Computed values

1. HfZrO₄ (Pc), C incorporated on the O sublattice neighboring W incorporated on the Hf sublattice, polar orthorhombic phase, Hf and Zr in alternate (001) planes, charge -2, on the O site with 2 Hf at 2.13 to 2.25 Å and 2 Zr at 2.13 to 2.26 Å, atom: Hf with 6 O at 2.08 to 2.21 Å and 1 C at 2.25 Å, 2.2 Å from the defect: DFT (r2SCAN) Bader charge of Hf (ground state) 2.55 e, change in the Bader charge of Hf (from the perfect crystal) -0.11 e
2. amorphous HfO2 with 6.7 OH per nm², surface Hf atom (bonded to 6 O, and to N of the adsorbate; 2.9 Å below the adsorbate-free surface's top heavy atom) beside intact adsorbed Mo(NMe2)4, coverage 0.84 per nm²: r2SCAN on r2SCAN+rVV10 geometries (remark: one small patch, and a learned potential made the glass; a lower magnetic state wasn't used; at best metastable, as a reacted form is lower; less sure, as electrons probably drifted into a level that the hole pulls down) Bader charge of Hf (with the core hole, counting its charge) 2.69 e